crystal, symmetry, case, functional, remark, result
Al1 O6 Sc1 Te1, P-31c, "(10-11)-oriented surface, terminated by half a layer of ScO2, with Al beneath", r2SCAN meta-GGA, -, position of filled surface states above the valence band edge 0.44 eV; unoccupied surface-state position below the conduction band edge 0.24 eV; scalar surface stress ½ Tr f (positive if tensile) -0.3 N/m
N4 Ta2 Zn1, Fd-3m, "(100)-oriented surface, terminated by half a layer of Zn, with 2 N beneath", r2SCAN meta-GGA, -, position of filled surface states above the valence band edge 0.32 eV; scalar surface stress ½ Tr f (positive if tensile) -0.9 N/m
O4 S1 Zn1, Cmcm, "(110)-oriented surface, terminated by half a layer of Zn, with O beneath", r2SCAN meta-GGA, -, position of filled surface states above the valence band edge 0.15 eV; scalar surface stress ½ Tr f (positive if tensile) -1.5 N/m
Na1 O6 Os1 Pr2, P21/c, "(010)-oriented surface, O-terminated, with O beneath", r2SCAN meta-GGA, 4f levels left out, position of filled surface states above the valence band edge 0.57 eV; scalar surface stress ½ Tr f (positive if tensile) -0.3 N/m
Ca2YGaTe5, Cmc21, "(100) surface, ending in Ca2YGaTe5 over Ca2YGaTe5", r2SCAN+rVV10, -, position of filled surface states above the valence band edge 0.28 eV; scalar surface stress ½ Tr f (positive if tensile) 0.1 N/m
Al1 B1 O4 Pb1, Pnma, "(101)-oriented surface, O-terminated, with B, Pb, 2 O, Pb and O beneath", r2SCAN meta-GGA, -, position of filled surface states above the valence band edge 1.44 eV; scalar surface stress ½ Tr f (positive if tensile) 0.5 N/m
C3H6KO7P, P212121, "(100)-oriented surface, terminated by KHO (out of KHO2), with HO, HO (out of HC2O), half a layer of O, P, 2 C (out of HC2O), O, H, O (out of KHO2) and H2C beneath", r2SCAN+rVV10, -, position of filled surface states above the valence band edge 0.18 eV; scalar surface stress ½ Tr f (positive if tensile) -0.1 N/m
Ga1 O9 P3, P21/c, "(011)-oriented surface, terminated by half a layer of Ga2O6, with P beneath", r2SCAN meta-GGA, -, position of filled surface states above the valence band edge 1.92 eV; unoccupied surface-state position below the conduction band edge 2.83 eV; scalar surface stress ½ Tr f (positive if tensile) 1.0 N/m
Ni1 O12 P4 Zn1, C2/c, "(100)-oriented surface, terminated by O (out of PO), with half a layer of Ni, O, P (out of PO) and O beneath", r2SCAN+U, -, position of filled surface states above the valence band edge 1.01 eV; unoccupied surface-state position below the conduction band edge 1.24 eV; scalar surface stress ½ Tr f (positive if tensile) 0.6 N/m
C16H12N2O5Pb, C2/c, "(010)-oriented surface, terminated by 2 O, with 2 H beneath", r2SCAN+rVV10, -, position of filled surface states above the valence band edge 0.20 eV; scalar surface stress ½ Tr f (positive if tensile) 0.3 N/m
ThRhSb, F-43m, "(100) surface, ending in half a plane of Rh over ThSb", r2SCAN+rVV10, -, position of filled surface states above the valence band edge 0.42 eV; unoccupied surface-state position below the conduction band edge 0.30 eV; scalar surface stress ½ Tr f (positive if tensile) 0.5 N/m
KPb2Br5, I4/mcm, "(112) surface, ending in half a plane of Br over Br", r2SCAN+rVV10, -, position of filled surface states above the valence band edge 0.15 eV; scalar surface stress ½ Tr f (positive if tensile) 0.2 N/m
monoclinic double perovskite Sr2CaMoO6, -, "(010)-oriented surface, O-terminated, with O and Sr beneath", r2SCAN meta-GGA, -, position of filled surface states above the valence band edge 1.15 eV; scalar surface stress ½ Tr f (positive if tensile) 0.5 N/m
Cr1 Cs2 O4, Pnma, "(100)-oriented surface, Cs-terminated, with 2 O, O, Cr and O beneath", r2SCAN meta-GGA, -, position of filled surface states above the valence band edge 0.63 eV; scalar surface stress ½ Tr f (positive if tensile) 0.2 N/m
ordered Mg0.5Zn0.5O, Pmc21, "(110)-oriented surface, MgZnO2-terminated, with MgZnO2 beneath", r2SCAN meta-GGA, -, position of filled surface states above the valence band edge 0.34 eV; scalar surface stress ½ Tr f (positive if tensile) -1.2 N/m
Ba1 O8 Ti1 V2, P-3m1, "(10-12)-oriented surface, O-terminated, with O beneath", r2SCAN meta-GGA, -, position of filled surface states above the valence band edge 0.39 eV; scalar surface stress ½ Tr f (positive if tensile) 1.0 N/m
ZnInAlO4, Cmcm, "(010) surface, ending in 2 O over Zn", r2SCAN meta-GGA, -, position of filled surface states above the valence band edge 0.62 eV; unoccupied surface-state position below the conduction band edge 0.11 eV; scalar surface stress ½ Tr f (positive if tensile) 0.7 N/m
Cl6 Hg3 S2 Zr1, P21/c, "(001)-oriented surface, Hg-terminated, with SCl beneath", r2SCAN+rVV10, -, position of filled surface states above the valence band edge 0.94 eV; scalar surface stress ½ Tr f (positive if tensile) -0.4 N/m
F6 Li1 Mn1 V1, P42nm, "(110)-oriented surface, F-terminated, with 2 F beneath", r2SCAN+U, -, position of filled surface states above the valence band edge 0.84 eV; scalar surface stress ½ Tr f (positive if tensile) 0.4 N/m
GaMo4Te4Se4, F-43m, "(100) surface, ending in Te2Se2 over 2 Mo", r2SCAN meta-GGA, -, position of filled surface states above the valence band edge 0.13 eV; scalar surface stress ½ Tr f (positive if tensile) 1.0 N/m
O9 Sc1 V3, C2/c, "(10-1)-oriented surface, terminated by half a layer of O, with VO, O and O beneath", r2SCAN meta-GGA, -, position of filled surface states above the valence band edge 1.08 eV; scalar surface stress ½ Tr f (positive if tensile) 1.2 N/m
F1 La1 O3 Si1, P-62c, "(10-10)-oriented surface, terminated by 2 O, with 2 La beneath", r2SCAN meta-GGA, -, position of filled surface states above the valence band edge 0.11 eV; unoccupied surface-state position below the conduction band edge 0.71 eV; scalar surface stress ½ Tr f (positive if tensile) -0.4 N/m
C26H20N4O18Tb2, P-1, "(10-1)-oriented surface, terminated by H (out of CH), with 2 H (out of CH2O), O, half a layer of C2H2O2, CO (out of CH2O), C (out of CH) and C2H beneath", r2SCAN+rVV10, 4f levels left out, position of filled surface states above the valence band edge 0.35 eV; scalar surface stress ½ Tr f (positive if tensile) 0.1 N/m
Ag1 O3 Ta1, P4/mbm, "(201)-oriented surface, terminated by half a layer of AgO, with O beneath", r2SCAN meta-GGA, -, position of filled surface states above the valence band edge 0.15 eV; scalar surface stress ½ Tr f (positive if tensile) -0.5 N/m
ordered Hg0.5Cd0.5O, C2/m, "(100)-oriented surface, O-terminated, with HgCd beneath", r2SCAN meta-GGA, -, position of filled surface states above the valence band edge 0.38 eV; scalar surface stress ½ Tr f (positive if tensile) -0.2 N/m
Ba1 Ca2 Mg1 O8 Si2, P-3, "(10-10)-oriented surface, terminated by half a layer of BaMg, with O beneath", r2SCAN meta-GGA, -, position of filled surface states above the valence band edge 0.30 eV; scalar surface stress ½ Tr f (positive if tensile) 0.3 N/m
Ga2 Ge2 O7, P21/c, "(010)-oriented surface, O-terminated, with O and Ga beneath", r2SCAN meta-GGA, -, position of filled surface states above the valence band edge 0.11 eV; unoccupied surface-state position below the conduction band edge 0.38 eV; scalar surface stress ½ Tr f (positive if tensile) 5.3 N/m
B10 Ba2 H2 Na2 O19, C2, "(10-1)-oriented surface, terminated by OH (out of BOH), with O, BaBO2, B, B (out of BOH) and BO2 beneath", r2SCAN meta-GGA, -, position of filled surface states above the valence band edge 0.70 eV; unoccupied surface-state position below the conduction band edge 0.48 eV; scalar surface stress ½ Tr f (positive if tensile) 0.6 N/m
Ni1 O4 S1, Cmcm, "(112)-oriented surface, O-terminated, with O beneath", r2SCAN+U, -, position of filled surface states above the valence band edge 0.43 eV; unoccupied surface-state position below the conduction band edge 0.78 eV; scalar surface stress ½ Tr f (positive if tensile) 0.9 N/m
La2 O9 Si3, C2/m, "(100)-oriented surface, O-terminated, with LaO beneath", r2SCAN meta-GGA, -, position of filled surface states above the valence band edge 0.31 eV; unoccupied surface-state position below the conduction band edge 0.40 eV; scalar surface stress ½ Tr f (positive if tensile) 1.5 N/m
Ba1 O9 Si3 Sn1, P-6c2, "(11-20)-oriented surface, terminated by half a layer of Si2O4, with O beneath", r2SCAN meta-GGA, -, position of filled surface states above the valence band edge 1.85 eV; unoccupied surface-state position below the conduction band edge 1.86 eV; scalar surface stress ½ Tr f (positive if tensile) 1.2 N/m
Ba4 O10 Zr3, I4/mmm, "(102)-oriented surface, ZrO2-terminated, with BaO, BaO, ZrO2 and BaO beneath", r2SCAN meta-GGA, -, position of filled surface states above the valence band edge 1.46 eV; unoccupied surface-state position below the conduction band edge 1.09 eV; scalar surface stress ½ Tr f (positive if tensile) 0.3 N/m